Calculated properties

With PBE, we obtain for Al4GeSiS10 (space group Pmn21) (+1.6% biaxial strain in the (001) plane) a longest Al bond length in the first coordination shell of 2.626 Å and a strain along the (001) plane normal of -1.082 %. Calculations on monoclinic SrLuAl4Ge4 (space group P2/m) ((001) plane strained biaxially by +1.6%) with PBE yield a longest Al bond length in the first coordination shell of 2.629 Å and a strain along the (001) plane normal of -1.124 %. Calculations on YScAl2N4 (space group Cmmm) (at 12 GPa) with PBE yield a longest Al bond length in the first coordination shell of 2.196 Å and a volume strain εV of -5.411 %. Calculations on monoclinic ordered In0.5Ga0.25Al0.25Sb (space group Cm) ((001) plane strained biaxially by +4.5%) with PBE yield a longest Al bond length in the first coordination shell of 2.788 Å and a strain along the (001) plane normal of -3.475 %. With PBEsol, we obtain for monoclinic ordered CuIn0.5Al0.5O2 (space group C2/m) (uniaxially strained by -1% along [100]) a longest Al bond length in the first coordination shell of 1.971 Å. Calculations on orthorhombic ordered Ga0.5Al0.5Sb0.25As0.75 (space group Fmm2) (P = 2 GPa) with PBEsol yield a longest Al bond length in the first coordination shell of 2.604 Å and a volume strain εV of -2.818 %. With PBEsol, we obtain for orthorhombic CoNiAl2 (space group Cmmm) a longest Al bond length in the first coordination shell of 2.906 Å. Calculations on monoclinic Ir3AgCu4Al8 (space group Cm) ((100) plane strained biaxially by +1%) with PBE yield a longest Al bond length in the first coordination shell of 3.152 Å and a strain along the (100) plane normal of -0.739 %. With r2SCAN, we obtain for orthorhombic ordered In0.8Al0.2P0.4Sb0.6 (space group Imm2) ((001) plane strained biaxially by -1%) a longest Al bond length in the first coordination shell of 2.658 Å and a strain along the (001) plane normal of 1.056 %. With r2SCAN, we obtain for monoclinic GaAlS3 (space group Cc) ((001) plane strained biaxially by -1.5%) a longest Al bond length in the first coordination shell of 2.303 Å and a strain along the (001) plane normal of 0.533 %. Calculations on orthorhombic ordered Ga0.25Al0.75P0.25Sb0.25As0.5 (space group Amm2) ((001) plane strained biaxially by +2.4%) with PBE yield a longest Al bond length in the first coordination shell of 2.648 Å and a strain along the (001) plane normal of -2.272 %. With rev-vdW-DF2, we obtain for orthorhombic Al3B5N8 (space group Pmm2) (P = 1 GPa) a longest Al bond length in the first coordination shell of 1.879 Å and a volume strain εV of -2.660 %. With r2SCAN, we obtain for orthorhombic GaAlAsBi (space group I212121) ((001) plane strained biaxially by -2%) a longest Al bond length in the first coordination shell of 2.707 Å and a strain along the (001) plane normal of 1.876 %. Calculations on monoclinic Ti3Ni3Al2 (space group Pm) ((001) plane strained biaxially by -1%) with PBEsol yield a longest Al bond length in the first coordination shell of 3.113 Å and a strain along the (001) plane normal of 1.238 %. Calculations on Ag6AlSb (space group Pmm2) with PBE yield a longest Al bond length in the first coordination shell of 3.019 Å. Calculations on monoclinic AlNbO4 (space group C2/m) (uniaxially strained by +0.5% along [100]) with PBE yield a longest Al bond length in the first coordination shell of 1.990 Å and an average transverse strain of -0.144 %.